First-principles data

the ionizing electron–MnI(CO)3 collision producing MnI(CO)2 + CO⁺ + 2e in the gas phase was studied in CCSD(T)//ωB97X-D3(BJ) (remark: not checked against measurements; some of this molecule's thresholds have a large triples correction; a ground state's spin is unsure), where its thermodynamic threshold energy at 0 K equals 15.21 eV. the gas-phase dissociation WCl5(NEt2)⁻ → WCl4(NEt2) + Cl⁻ was studied in ωB97M-V//ωB97X-D3(BJ) (remark: not checked against measurements; far from the other functionals), where its ΔE of dissociation at 0 K equals 2.26 eV.